Computed values

Cs2NiBrCl5 (I4mm, #107); PBEsol (remark: without LO-TO splitting); ω_max(Γ) 356 cm⁻¹